Task: estimate the r2SCAN result for Pd_Ni (site 3 of 3) in CrNi7 [P-6m2, hexagonal] (1 in 21).
Answer: near-Fermi-level density of states (DOS, window half-width ≈ 0.4 eV) 1.306 states/eV per atom, DOS spin polarization near EF -31.50 %, total spin moment per cell 21.52 μB and largest local magnetic moment (spin contribution) 2.737 μB